MgZnAl4O8 in R3m, N substituting for O (next to 2 Al, 1 Mg and 1 Zn), 1 in 16 | MS0 | total spin moment ms of the cell: 0.999 Bohr magnetons | largest single-site spin moment (m_max): 0.461 Bohr magnetons
potassium silver arsenide K2AgAs in Cmcm, no. 63, Mn on the Ag site, 12.5% Mn substitution | DFT (r2SCAN) | total spin moment ms of the cell: 4 Bohr magnetons | largest single-site spin moment (m_max): 3.893 Bohr magnetons